Calculated properties

Crystal & Space group & System & Method & Remark & Result \\
\hline
the reaction Ru(Cp)* → Ru(cyclo[CCHCHCHCH])* + H* on Ru(0001) precovered with 3.9 CN per nm² & - & 1.02 nm² cell & r2SCAN+rVV10//rev-vdW-DF2 & the same calculation in rev-vdW-DF2 missed its lab check on clean surfaces' barriers; it binds differently on the clean surface & difference in gas-referenced transition-state energy between the covered and clean surfaces (covered − clean) -0.20 eV \\
Mo adatom on a free-standing 1H-WS$_2$ monolayer with a nearest-neighbour S divacancy in the top layer & - & adatom arriving from the upper side, at its relaxed position, 79-atom periodic layer & HSE06+rVV10 on r2SCAN+rVV10 geometries & - & E$_{HOMO}$ vs. vacuum level on the side with the atom -5.50 eV; bottom empty electronic level, measured from the vacuum level on the side where the atom sits -4.31 eV \\
one Ni atom on free-standing pristine monolayer 1H-WSe$_2$, at 2% biaxial tension & - & adatom at its adsorption site, supercell with 81 sheet atoms & HSE06+rVV10 on r2SCAN+rVV10 geometries & - & E$_{HOMO}$ vs. vacuum level on the side with the atom -5.61 eV; bottom empty electronic level, measured from the vacuum level on the side where the atom sits -3.89 eV \\
gas-phase reaction CoCp2 + Si(OH)4 → Co(OSi(OH)3)Cp + CpH & - & second reactant: a molecular model of a silanol, in a model with no Si-H; surface modeled: silica & ωB97X-D3(BJ) & - & activation entropy at 298 K and 1 bar (from separated reactants, quartet path) -145.4 J/(mol K); zero-point contribution to the activation enthalpy (from separated reactants, quartet path) -10.4 kJ/mol \\
the reaction NH3* + Cl* → NH2* + HCl* on W(110) & - & - & RPBE//rev-vdW-DF2 & not checked against measurements & reaction energy with each species adsorbed separately 1.46 eV \\
N on O's site in amorphous Ga-Zn oxide (Ga:Zn = 1:2) & - & at an O site originally bonded to Zn at 1.90 Å, Zn at 1.92 Å, Zn at 1.95 Å, Zn at 2.04 Å & DFT-r2SCAN & a learned potential made the glass; not checked against measurements, and a related check on crystals missed; one site in one model & (1-/1+) transition level above the valence band 0.57 eV \\
process TaHCl$_3$(g) + e⁻ → TaCl$_3$(g) + H⁺(g) + 2e⁻ & - & - & r2SCAN-D4//ωB97X-D3(BJ) & not checked against measurements; a ground state's spin is unsure & thermodynamic threshold energy at 0 K 16.41 eV \\
N in place of O at the 180° domain wall on (010) in polar orthorhombic (Pca21) Hf0.5Zr0.5O2 & - & with the tetragonal pattern kept and the polar layers in register, cations ordered in planes that alternate along c, charge -1, defect at (0.25, 0.75, 0.25) of the non-polar parent's cell, 3-fold O site, one defect per 53 Å² of wall & HSE06 on r2SCAN+rVV10 geometries & not checked against measurements; the wall slides freely from some places; the wall is held partway through a step, so it depends on the defects' spacing; uncorrected for its images' field, which can attract the wall & domain-wall binding energy of the defect (positive = bound) 0.249 eV \\
a-Si:H (10% H, H$_{12}$Si$_{108}$ cell) & - & one NO molecule, closest guest–host pair O···H at 2.09 Å, in one cell's bottleneck centred 1.35 Å from the nearest atom of the glass without the guest & rev-vdW-DF2 on r2SCAN+rVV10 geometries & not checked against measurements; a learned potential made the glass; the search can miss sites where the gas takes an electron or reacts; for the intact gas, which may also react with the glass; the gas reacts beyond the saddle & activation energy for permeation, from the gas phase to the top of the easiest path through the glass 1.10 eV; diffusion energy barrier ΔE$_{diff}$ (top of the easiest pathway through the glass, with the lowest-energy site as zero) 1.26 eV \\
HfCl$_4$ adsorbed on GaN(10$\bar{1}$0) whose surface Ga and N atoms each bind a single F and a single H, respectively & - & intact molecule, surface coverage 1.01 nm^-2 & r2SCAN+rVV10 & not checked against measurements; at best metastable, as a reacted form is lower in r2SCAN+rVV10 & adsorption energy E$_{ads}$ (negative = exothermic) -1.68 eV \\
clean (110) facet of Mo & - & reaction Mo(MeCp)(CO)2(NO) → O* + C8H7MoNO2* (Mo(MeCp)(CO)2(NO) = dicarbonyl(methylcyclopentadienyl)(nitrosyl)molybdenum) at a full inhibitor layer of (dimethylamino)trimethylsilane (bound by SiMe3(NMe2) → SiC5H14N* + ½ H2; 2.0 per nm²), A = 1.54 nm² per cell & r2SCAN+rVV10 & not checked against measurements; the inhibitors move aside, over an unknown barrier; the top may be a constrained point on the way into the layer & energy of the transition state with respect to the separated reactants -0.26 eV; change in transition-state energy due to the inhibitor (inhibited − uninhibited, most favorable site on each) 6.52 eV \\
amorphous InGaZnO$_4$ & - & O atom (bonded to 1 In, 1 Ga and 2 Zn; to 1 In and 3 Zn without the defect; 3.68 Å from the defect) at an O vacancy holding two H (charge +2; as one H on metal and a hydroxyl; the missing O was bonded to 1 In and 2 Ga; nearest metals Ga at 1.9 Å, Ga at 2.1 Å, In at 2.3 Å, Zn at 2.9 Å and Zn at 3.1 Å) & LAK on r2SCAN geometries & such values missed their lab check; a learned potential made the glass; includes a lasting rearrangement of the glass & ¹⁷O NMR quadrupolar coupling parameter C_Q 1.58 MHz \\
bare a-Al$_2$O$_3$ slab & - & reaction Al(CF3COO)* + CF3COOH(g) → Al(CF3COO)2* + H* (on O) at a top Al atom (originally bonded to 3 O), surface area of 1.11 nm² per cell & rev-vdW-DF2//r2SCAN+rVV10 & not checked against measurements; one patch of a glass that a learned potential made & reaction energy of ligand uptake -2.93 eV \\
anatase cell of 8 TiO$_2$ units in which beryllium replaces 1 of the titanium atoms and fluorine replaces 2 of the oxygen atoms & - & most stable configuration found, fully relaxed cell, P1 symmetry & HSE06 on r2SCAN+rVV10 geometries & not checked against measurements & calculated band-gap energy 3.80 eV \\
zinc oxide ZnO & - & O-site N neighboring Zn-site Cu ($\mathrm{N_{O}}$–$\mathrm{Cu_{Zn}}$), charge 0, spin 1, about C1 symmetry, nucleus: O with 4 Zn at 1.98 to 1.99 Å, 3.75 Å from the atom with the most spin & r2SCAN on HSE06 geometries & - & ¹⁷O quadrupolar coupling constant C$_Q$ -0.32 MHz; local spin population from Voronoi analysis 0.025 electrons \\
amorphous Ga-Zn-O with Ga:Zn = 2:1 & - & O atom (bonded to 1 Ga and 2 Zn at 1.84 to 2.01 Å), quenched sample no. 2, free of defects & r2SCAN with semicore states & such values missed their lab check; a learned potential made the glass & ¹⁷O NMR quadrupolar coupling parameter C_Q 4.64 MHz \\
β-Si$_3$N$_4$ (0001) slab with 6.0 surface NH$_2$ and 6.0 surface NH per square nanometer & - & etch step (*N)SiF3 + HF(g) + NH3(g) → *NH + NH3(g) + SiF4(g) (HF breaking the last Si-N back bond, with NH3 as the proton's relay; once the site has reacted with 2 HF; the site also has a dative bond), surface area of 1.50 nm² per cell & r2SCAN+rVV10 & not checked against measurements; the reference surface relaxed to a lower form & coadsorption energy of the two molecules before reaction (negative = bound) -1.36 eV; overall reaction energy, separated reactants to separated products -0.58 eV; ΔE$_{rxn}$ (separated reactants → adsorbed products, before desorption) -1.99 eV; E$_{des}$ of both gaseous products 1.41 eV \\
CCHCO* dissociation into CHC* and CO* on Rh(111) & - & - & harmonic transition-state theory on optB88-vdW//rev-vdW-DF2 & the same calculation in rev-vdW-DF2 missed its lab check on barriers & log10 of the forward rate coefficient in s⁻¹ at 200 °C 8.8; log10 of the forward rate coefficient in s⁻¹ at 300 °C 9.8; log10 of the forward rate coefficient in s⁻¹ at 400 °C 10.5; lg(k$_{rev}$/s⁻¹) at 300 °C, site-normalised, unit coverages 3.1 \\
Pb & Fm$\bar{3}$m & B step (close-packed, with a triangular microfacet) on the (111) surface, 11-fold coordinated Pb atom (neighbors within 4.18 Å) on the stepped (332) surface with 16.1 Å wide terraces and unreconstructed single-layer steps & DFT-PBEsol & - & atomic shift from the bulk-truncated position perpendicular to the vicinal plane (positive toward the vacuum) 0.07 Å; average relative bond-length change Δd/d$_{bulk}$ -0.3 % \\
diamond cubic Si & Fd-3m & Zn on Si's site next to interstitial H, charge -1, Cs symmetry, local vibrational mode: the highest of 2, mainly a stretch of Si-H & DFT-r2SCAN & - & fraction of the mode's kinetic energy localized on the defect's H atom 0.98; kinetic energy fraction of the mode localized on a Si neighbor at 1.50 Å from the defect H 0.02; displacement angle θ relative to ⟨111⟩ (defect H) 6 ° \\
CoSi2 & Fm-3m & fluorite-type structure, in shear on (001) along [110], other stresses relaxed & DFT-r2SCAN & - & minimum eigenvalue of the acoustic tensor at 10.5% shear strain 16.5 GPa \\
Ni$_2$GeP & Pbcm & r2SCAN-relaxed structure, c < b < a & HSE06 + Boltzmann transport with a constant mean free path & not checked against measurements & [ρ(B) − ρ(0)]/ρ(0) (orbital, B ⊥ J, mean of three axes, Bλ = 100 T nm) 4.2 %; [ρ(B) − ρ(0)]/ρ(0) (orbital, B ⊥ J, mean of three axes, Bλ = 1000 T nm) 77 %; orbital Δρ/ρ (B ∥ I, three-axis average, Bℓ = 100 T nm) 2.2 %; orbital Δρ/ρ (B ∥ I, three-axis average, Bℓ = 1000 T nm) 27 % \\
3C-SiC & - & N in an interstitial position ($\mathrm{N_{i}}$), 3C polytype, charge +2, spin 1/2, about C2v symmetry, nucleus: Si with 4 C at 1.84 to 1.89 Å, 2.65 Å from the atom with the most spin, mean of 2 alike & DFT-HSE06 & the isotropic part lacks core polarization & ²⁹Si a$_{iso}$ -42.1 MHz; silicon-29 dipolar hyperfine coupling constant (A∥ − A$_{iso}$)/2 -14.2 MHz \\
titanium silicide TiSi$_2$ & Fddd & S interstitial migration, in its equilibrium configuration S kicks out a host Si atom and occupies its site & PBEsol on rescaled r2SCAN geometries & not checked against measurements & migration energy for three-dimensional diffusion excluding zero-point energy 1.02 eV; ZPE-corrected 3D migration barrier (ZPE from r2SCAN) 1.01 eV \\